crystal, symmetry, case, method, remark, result, measured
Pt1 S4 Sn1, "P-3m1, No. 164", -, rev-vdW-DF2, -, E_f -0.49 eV atom⁻¹, -
C5 Hf1 Nb2 Ta2, "Cm, No. 8", -0.8% biaxial strain in the (001) plane, DFT-r2SCAN, -, D(E) averaged from about 0.2 eV below to about 0.2 eV above EF 0.291 states/eV per atom, -
In2SbCl, R-3m, -, PET-OMAD-S (machine-learned potential), -, mean atomic volume 28.0 A^3/atom, -
Fe1 S4 Ta1, "P-6m2, No. 187", at 0.5 GPa, rev-vdW-DF2, -, magnetic moment 0.23 μB per atom, -
Fe1 Nb1 Te4, "Pm, No. 6", -, SevenNet-0 (machine-learned potential), doubtful: it includes the strain energy of another functional's geometry, E_f -0.30 eV atom⁻¹, -
Pb6 S1 Se2 Te3, "C2, No. 5", "+2.4% biaxial strain in the (100) plane, other dimensions held", DFT-PBE, -, CBM effective mass 0.17 mₑ, -
ordered Sn0.125Si0.875C, "R3m, No. 160", -, SevenNet-0 (machine-learned potential), -, E_f -0.07 eV atom⁻¹, -
L12 PdCu3, -, -1% biaxial strain in the (001) plane, DFT-PBEsol, -, calculated band gap 0.00 eV, "unstrained PdCu3 (Fm-3m): band gap 0 eV (a metal, no gap)"